DFT results

When the reaction O-H* + Ru(tmm)(CO)3 → O-Ru(CO)3(tmm·H)* (Ru(tmm)(CO)3 = tricarbonyl(trimethylenemethane)ruthenium) at a full inhibitor layer of HCOOH (bound by HCOOH + OH* → CHO2* + H2O; 4.1 per nm²), less one molecule per cell, on amorphous SiO2 with 4.1×10¹⁴ OH/cm² (1.45 nm² of surface per supercell) is calculated with r2SCAN+rVV10 (remark: one patch of a glass that a learned potential made; the slab has a lower form), the reacting H-C distance at the transition state is 1.26 Å, the reacting Ru-O distance at the transition state is 3.48 Å, the reacting O-H distance at the transition state is 1.58 Å and the reacting Ru-C distance at the transition state is 2.42 Å.